Cs3BiO (space group Cm), hydrogen interstitial defect (H_i) by r2SCAN+rVV10, against HSE06's band edges => defect's donor level, below the conduction-band bottom 0.77 eV, defect's acceptor level, above the valence-band top 0.30 eV, defect's deepest level, from the nearer band edge 0.30 eV, formation energy of interstitial H⁺ at the valence-band top 0.48 eV
Cd3ZnTe4 (space group P3m1), hydrogen interstitial defect (H_i) by r2SCAN+rVV10, against HSE06's band edges => defect's donor level, below the conduction-band bottom 0.82 eV, defect's acceptor level, above the valence-band top 0.79 eV, defect's deepest level, from the nearer band edge 0.79 eV, formation energy of interstitial H⁺ at the valence-band top 1.20 eV
CuAlTe2 (space group I-42d), hydrogen interstitial defect (H_i) by r2SCAN+rVV10, against HSE06's band edges => defect's donor level, below the conduction-band bottom 1.73 eV, defect's acceptor level, above the valence-band top 0.53 eV, defect's deepest level, from the nearer band edge 0.53 eV, formation energy of interstitial H⁺ at the valence-band top 1.35 eV
PdPtS2 (space group P4_2/m), hydrogen interstitial defect (H_i) by a hydrogen-like model (on r2SCAN+rVV10's band mass) (remark: a hydrogen-like estimate) => defect's donor level, below the conduction-band bottom 0.03 eV, defect's deepest level, from the nearer band edge 0.03 eV
ZnB3N3Te (space group P-3), hydrogen interstitial defect (H_i) by r2SCAN+rVV10, against HSE06's band edges => defect's donor level, below the conduction-band bottom 0.52 eV, defect's acceptor level, above the valence-band top 1.25 eV, defect's deepest level, from the nearer band edge 0.52 eV, formation energy of interstitial H⁺ at the valence-band top 0.75 eV
Cu2ZnSiSe4 (space group I-4), hydrogen interstitial defect (H_i) by r2SCAN, against HSE06's band edges => defect's donor level, below the conduction-band bottom 1.03 eV, defect's acceptor level, above the valence-band top 0.89 eV, defect's deepest level, from the nearer band edge 0.89 eV, formation energy of interstitial H⁺ at the valence-band top 1.09 eV
GaAl3O6 (space group R-3), chlorine interstitial defect (Cl_i) by r2SCAN, against HSE06's band edges => defect's donor level, below the conduction-band bottom 3.30 eV, defect's acceptor level, above the valence-band top 3.56 eV, defect's deepest level, from the nearer band edge 3.30 eV
CdBe3Te4 (space group P-43m), hydrogen interstitial defect (H_i) by r2SCAN+rVV10, against HSE06's band edges => defect's donor level, below the conduction-band bottom 1.93 eV, defect's acceptor level, above the valence-band top 0.71 eV, defect's deepest level, from the nearer band edge 0.71 eV, formation energy of interstitial H⁺ at the valence-band top 1.33 eV